Compound  Space group  System  Functional  Remark  Result
HfO2  Pca21  Ti on Hf's site, net spin 1 μB at charge -1 and 2 μB at charge -2  HISS  -  mass-weighted displacement ΔQ between the charge states (-1/-2) 1.48 amu^½ Å; largest displacement of an atom between the charge states (-1/-2) 0.12 Å
cubic diamond (carbon)  -  Hg_C center, total magnetic moment 1 μB for q = -1 and 0 μB for q = -2  DD-r2SCAN  -  transition level above valence band (-1/-2) 3.95 eV; transition level below conduction band (-1/-2) 1.64 eV
Sc-doped antipolar orthorhombic Pbca HfO2 with 6.25% Sc on the cation sites and 1.56% charge-compensating O vacancies on the O sites  -  unstressed, disorder represented by a single Hf30Sc2O63 quasirandom cell  HSE06 on r2SCAN+rVV10 geometries  not checked against measurements  highest filled level relative to the polar Pca21 phase's (aligned at the anions) -0.11 eV; lowest empty level relative to the polar Pca21 phase's (aligned at the anions) -0.04 eV
amorphous InGaZnO_x (In/Ga/Zn molar ratio 3/2/1)  -  O atom (neighbours Ga at 1.83 Å (which has 4 O), In at 2.18 Å (5 O), In at 2.21 Å (5 O); 2.43 Å from the defect) at interstitial H (charge -1; as H on metal; nearest metals Ga at 1.6 Å, In at 2.5 Å, In at 2.7 Å, Ga at 3.2 Å and Ga at 3.3 Å)  HSE06 ΔSCF on r2SCAN geometries  not checked against measurements; a learned potential made the glass; usually not the lowest form at this charge; includes a lasting rearrangement of the glass; without the cell's charged background, about 0.2 eV higher per unit of positive charge  core-level O 1s binding-energy shift (relative to its element's mean in the defect-free film) 0.05 eV
HfZrO4 (hafnium zirconate)  Pc, monoclinic  Ti_Hf center, polar orthorhombic phase, Hf and Zr in alternate (001) planes, charge -1, spin 1/2, about C1 symmetry, nucleus: Ti with 7 O at 2.03 to 2.42 Å, part of the defect and with the most spin  DD-PBE0 on HSE06 geometries  transition-metal guests' couplings missed their lab check; much of the isotropic part may be the PAW potential's error; the orbital term is left out, and may be large  isotropic ⁴⁷Ti hyperfine coupling a 42.8 MHz
2H-aluminium nitride  -  Al_i center, 0 charge state, S = 1/2, symmetry close to Cs  r2SCAN on HSE06 geometries  -  net spin on all the Al atoms 0.64 electrons; net spin on all the N atoms 0.36 electrons
the gas-phase reaction Ni2Cl4 → 2 NiCl2  -  -  r2SCAN+rVV10//PBE0-D3(BJ)  not checked against measurements; a ground state's spin is unsure  dissociation enthalpy at 298 K 131.4 kJ/mol
one Nb atom on a free-standing trigonal-prismatic (1H) WS2 monolayer with two adjacent S top-bottom pairs missing  -  -  r2SCAN+rVV10  this method missed its lab check  binding energy (at its deepest site, against the free atom, positive if bound) 5.84 eV; energy relative to the free atom (at the transition state for passing through) -3.15 eV; energy relative to bulk Nb (at its deepest site) 0.92 eV; energy relative to bulk Nb (at the transition state for passing through) 3.61 eV; energy relative to an adatom on the pristine sheet (at its deepest site) -3.78 eV; energy relative to an adatom on the pristine sheet (at the transition state for passing through) -1.09 eV
gas-phase reaction Si(CH3)2(N(CH3)2)2 + SiH(OSiH3)3 → SiH(CH3)2(N(CH3)2) + Si(OSiH3)3(N(CH3)2)  -  second reactant: a molecular model of a hydride; surface modeled: silica  transition-state theory with Eckart tunneling on PBE0-D3(BJ)//ωB97X-D3(BJ)  not checked against measurements  log10 of the rate constant in cm³ molecule⁻¹ s⁻¹ (100 °C, high-pressure limit) -30.7; log10 of the rate constant in cm³ molecule⁻¹ s⁻¹ (200 °C, high-pressure limit) -27.9; log10 of the rate constant in cm³ molecule⁻¹ s⁻¹ (300 °C, high-pressure limit) -26.0; log10 of the rate constant in cm³ molecule⁻¹ s⁻¹ (400 °C, high-pressure limit) -24.7
otherwise clean Si(001)-2×1, with one Ge atom in the nearest like top site that isn't bonded to the site  -  reaction PH2* → PH* + H* (decomposition of an adsorbed fragment; the group's H moves to a surface Si atom that is two bonds from its site, and its P atom bonds to a surface Ge atom that is two bonds from its site) at the two atoms of one dimer (Si-PH2 and Si-H), 2.36 nm² cell  transition-state theory on RPBE//r2SCAN+rVV10  r2SCAN+rVV10 missed its lab check on barriers; a bare dimer is flat rather than buckled in some state; a spin crossing wasn't calculated  log10 of the rate constant of crossing the barrier in s⁻¹ (400 °C) 5.7; log10 of the rate constant of crossing the barrier in s⁻¹ (600 °C) 7.3; log10 of the rate constant of crossing the barrier in s⁻¹ (800 °C) 8.3; log10 of the rate constant of crossing the barrier in s⁻¹ (1000 °C) 9.0
Ru (elemental ruthenium)  P63/mmc, hexagonal  unsupported (10-10) film with a thickness of 1.17 nm, made, 10 atomic layers, both surfaces Ru-terminated and cleaved 0.78 Å above the next layer, T = 300 K, transport along [0001]  RPBE on rescaled r2SCAN geometries  not checked against measurements; functionals differ widely on its moments  ballistic conductance per width 16.7 G₀/nm; ballistic conductance per cross-sectional area 1.09 ×10¹⁵ S/m²; ratio to the bulk's ballistic conductance per area 0.663; ratio to the bulk's conductivity (at the same constant relaxation time) 0.372; share of the ballistic conductance in the majority spin channel 53 %
Ir adatom on the (311) surface of fcc Ir  -  without surface reconstruction  RPBE + transition-state theory with r2SCAN vibrations  the same calculation in r2SCAN missed its lab check  log10 of the defect's own diffusion coefficient in cm²/s at 300 °C (across [0-11]) -14.3; log10 of the surface mass-transport diffusivity δD in cm³/s at 100 °C (across [0-11]) -35.3; log10 of the surface mass-transport diffusivity δD in cm³/s at 300 °C (across [0-11]) -26.3; log10 of the surface mass-transport diffusivity δD in cm³/s at 400 °C (across [0-11]) -23.8
reaction 3 MoO2Br2(g) + 5 Si2Cl6(g) + 15 H2(g) → Mo3Si(s) + 3 SiBr2(g) + 6 SiO(g) + 30 HCl(g)  -  -  CCSD(T) with measured sublimation enthalpies and rev-vdW-DF2's formation energy of the solid  -  reaction enthalpy at 298 K 27.51 eV
clean (100)-oriented tungsten surface  -  one impact of a neutral 8 eV He atom, incident along the normal, on a line that passes 1.63 Å from W at the top and 1.06 Å from W 1.5 Å below the top, slab at 0 K  r2SCAN molecular dynamics  one trajectory, not a mean  greatest depth of the He (below the host's highest atom, negative above it) 0.64 Å; closest approach of the projectile to any W atom 1.43 Å; greatest recoil energy of any of the slab's W atoms 0.33 eV
aqueous-phase hydrolysis of the Ga-N linkage by H3O⁺ in the GaCl2(H2O)-NH2 cluster representing GaN  -  hydrolysis in 1 M etchant with 3 extra explicit solvent waters  B3LYP-D4/C-PCM  this method missed its lab check; the metal has fewer neighbors than in many solids, so may react far more easily than its film; the metal may hold too few waters; ωB97M-V's barriers on metals are below measured ones  Gibbs energy rise at 25 °C (between the two points that set ωB97M-V's barrier) 58.4 kJ/mol
Al at the Σ5 (001) twist grain boundary in bcc Mo  -  substituting for Mo, 1.01 solute atoms per nm²  PBEsol + Landauer transport  the same calculation in r2SCAN missed its lab check on pure metals' clean boundaries; may not be converged  specific resistance added to the clean boundary's 0.020 fΩ m²; specific resistance 1.09 fΩ m²; mean electron reflection probability 58.1 %; Landauer conductance per area 0.5328 ×10¹⁵ S/m²